First-principles data

KY3F10-type KYb3F10
functional: r2SCAN
sizes of spin moments (with spin-orbit coupling, Yb): 0.89 μB
net spin moment (with spin-orbit coupling): 2.75 μB per formula unit

Ba7AgSb2O2 (I4/mmm)
functional: r2SCAN+rVV10
sizes of spin moments (with spin-orbit coupling, Ag): 0.33 μB